Compound  Space group  Case  Theory  Remark  Result
monoclinic AgSbS$_2$  No. 15  (100) biaxial strain, ε = -1.2%  DFT-PBEsol  -  energy relative to the unstrained structure 1.020 meV/atom; mean biaxial stress (tension positive) -0.579 GPa
Sc$_9$Al$_3$O$_2$  No. 164  -  BEEF-vdW  doubtful: it includes the strain energy of another functional's geometry  ΔH$_f$ -1.10 eV per atom